Simulation summary

Crystal; Symmetry; Theory; Result
RbFe2F6; Pnma; r²SCAN+U; "root-mean-square displacement of fluorine atoms along a at 298 K 0.135 Å; rms vibrational amplitude of F in the b direction at 298 K 0.129 Å; root mean square atomic displacement (F, ∥ c, 298 K) 0.127 Å"
KPO3NH3; P21/c; r²SCAN; "root-mean-square displacement of oxygen atoms along a at 298 K 0.124 Å; rms vibrational amplitude of O in the b direction at 298 K 0.142 Å; root mean square atomic displacement (O, ∥ c, 298 K) 0.130 Å; root-mean-square displacement of nitrogen atoms along a at 298 K 0.118 Å; rms vibrational amplitude of N in the b direction at 298 K 0.118 Å; root mean square atomic displacement (N, ∥ c, 298 K) 0.120 Å"
KBS2; R-3c; r²SCAN; "root mean square atomic displacement (K, ∥ c, 298 K) 0.186 Å; √⟨u_⊥c²⟩ of K at 298 K 0.181 Å; root mean square atomic displacement (B, ∥ c, 298 K) 0.182 Å; √⟨u_⊥c²⟩ of B at 298 K 0.137 Å; root mean square atomic displacement (S, ∥ c, 298 K) 0.244 Å; √⟨u_⊥c²⟩ of S at 298 K 0.140 Å"
BaTm2NiO5; Immm; r²SCAN+U; "root-mean-square displacement of barium atoms along a at 298 K 0.100 Å; rms vibrational amplitude of Ba in the b direction at 298 K 0.075 Å; root mean square atomic displacement (Ba, ∥ c, 298 K) 0.084 Å; root-mean-square displacement of thulium atoms along a at 298 K 0.066 Å; rms vibrational amplitude of Tm in the b direction at 298 K 0.061 Å; root mean square atomic displacement (Tm, ∥ c, 298 K) 0.056 Å"
AgMg2AlS4; I-42m; r²SCAN; "root mean square atomic displacement (S, ∥ c, 298 K) 0.109 Å; √⟨u_⊥c²⟩ of S at 298 K 0.105 Å"
B8O; Cm; r²SCAN; "root-mean-square displacement of boron atoms along a at 298 K 0.056 Å; rms vibrational amplitude of B in the b direction at 298 K 0.056 Å; root mean square atomic displacement (B, ∥ c, 298 K) 0.056 Å; root-mean-square displacement of oxygen atoms along a at 298 K 0.066 Å; rms vibrational amplitude of O in the b direction at 298 K 0.047 Å; root mean square atomic displacement (O, ∥ c, 298 K) 0.047 Å"
SrEr2O4; Pnma; r²SCAN; "root-mean-square displacement of oxygen atoms along a at 298 K 0.083 Å; rms vibrational amplitude of O in the b direction at 298 K 0.072 Å; root mean square atomic displacement (O, ∥ c, 298 K) 0.078 Å"
Cs2Mn3S4; Ibam; r²SCAN+rVV10; "root-mean-square displacement of sulfur atoms along a at 298 K 0.110 Å; rms vibrational amplitude of S in the b direction at 298 K 0.111 Å; root mean square atomic displacement (S, ∥ c, 298 K) 0.113 Å"